Simulation summary

| Crystal | Space group | Method | Remark | Result |
|---|---|---|---|---|
| VAsO4 | P21/c | r2SCAN | - | square root of the a-axis mean-square displacement of V at 298 K 0.073 Å; r.m.s. amplitude of vibration of vanadium parallel to the b axis at 298 K 0.071 Å; square root of the c-axis mean-square displacement (MSD) of V at 298 K 0.082 Å; square root of the a-axis mean-square displacement of As at 298 K 0.062 Å; r.m.s. amplitude of vibration of arsenic parallel to the b axis at 298 K 0.072 Å; square root of the c-axis mean-square displacement (MSD) of As at 298 K 0.076 Å |
| cesium erbium bromide Cs3Er2Br9 | R-3c | r2SCAN+rVV10 | - | Cs-projected ⟨ω_ph⟩ 47 cm-1; Er-projected ⟨ω_ph⟩ 110 cm-1; Br-projected ⟨ω_ph⟩ 96 cm-1 |
| strontium bismuth oxide Sr4Bi2O | I4mm | r2SCAN + SOC | The undoped crystal's own electrons and holes change the coefficient by 10 μV/K or more up to 10¹⁸ per cm³ at 900 K, and the second set's often at heavier doping and lower temperature too. Those values hang on the gap, and on giving electrons and holes the same relaxation time. r2SCAN usually makes a gap too narrow. HSE06 gives these bands a gap of 0.88 eV | σ/τ at zero doping and T = 600 K 0.0019 ×10¹⁸ per Ω m s; σ/τ at zero doping and T = 900 K 0.041 ×10¹⁸ per Ω m s |
| cobalt manganese selenide Co4MnSe8 | F-43m | r2SCAN | - | F_vib(50 K) 33 meV per atom; F_vib(100 K) 30 meV per atom; F_vib(200 K) 12 meV per atom; F_vib(298 K) -16 meV per atom; F_vib(600 K) -144 meV per atom; F_vib(1000 K) -374 meV per atom |